First-principles data

| compound | theory | remark | energy of reaction with all species adsorbed separately [eV] |
|---|---|---|---|
| PtSi(011) surface reaction cyclo[CH(SiH3)CHCHCHCH]* → cyclo[CH(SiH2)CHCHCHCH]* + H* (silicon termination, unit cell with b < a < c) | r2SCAN+rVV10//rev-vdW-DF2 | not checked against measurements | -1.06 |
| the reaction Rh(EtCp)(CO)2* → Rh(EtCp)(CO)* + CO* on Rh(111) | RPBE//rev-vdW-DF2 | this method puts whole depositions too far uphill | -0.53 |
| the reaction CH2C* → CHC* + H* on N/Ti-terminated TiN(100) | rev-vdW-DF2 | not checked against measurements | 1.06 |
| CH3C(CH3)NC(CH3)(O)O* → CH3C(CH3)N* + CH3C(O)O* on Cu(111) | optB88-vdW//rev-vdW-DF2 | not checked against measurements | -1.25 |